First-principles data

| Crystal | Symmetry | Case | Functional | Remark | Result |
|---|---|---|---|---|---|
| 4H-SiC | P63mc, hexagonal | V_C–Sc_Si center, global-minimum configuration found for each charge state | DFT (r2SCAN) | the spin is unsure; not checked against measurements | lowest of the three principal elastic dipole components, charge -1, Fermi level pinned to the VBM (positive = lattice dilation) -6.0 eV; P_2 (principal elastic dipole components ordered P_1 ≤ P_2 ≤ P_3, positive = expansive), q = -1, E_F = E_VBM 5.7 eV; elastic dipole tensor, max. principal value (q = -1, E_F at VBM, > 0 for expansion) 20.9 eV |
| theta-Al2O3 | C2/m | Mg on Al's site next to a vacancy of O, in its lowest form at each charge | DFT (r2SCAN) | not checked against measurements | lowest of the three principal elastic dipole components, charge -1, Fermi level pinned to the VBM (positive = lattice dilation) 1.1 eV; P_2 (principal elastic dipole components ordered P_1 ≤ P_2 ≤ P_3, positive = expansive), q = -1, E_F = E_VBM 4.1 eV; elastic dipole tensor, max. principal value (q = -1, E_F at VBM, > 0 for expansion) 4.4 eV |
| m-HfO2 | - | Nb_Hf–La_Hf center, global-minimum configuration found for each charge state | DD-r²SCAN | the supercell may bias an open shell's anisotropy; not checked against measurements | lowest of the three principal elastic dipole components, charge +1, Fermi level pinned to the VBM (positive = lattice dilation) 6.4 eV; P_2 (principal elastic dipole components ordered P_1 ≤ P_2 ≤ P_3, positive = expansive), q = +1, E_F = E_VBM 15.5 eV; elastic dipole tensor, max. principal value (q = +1, E_F at VBM, > 0 for expansion) 23.4 eV |
| GaN | - | V_N–Cd_Ga center, global-minimum configuration found for each charge state | hybrid DFT (HSE06) | not checked against measurements | lowest of the three principal elastic dipole components, charge +2, Fermi level pinned to the VBM (positive = lattice dilation) 14.8 eV; P_2 (principal elastic dipole components ordered P_1 ≤ P_2 ≤ P_3, positive = expansive), q = +2, E_F = E_VBM 19.5 eV; elastic dipole tensor, max. principal value (q = +2, E_F at VBM, > 0 for expansion) 22.9 eV |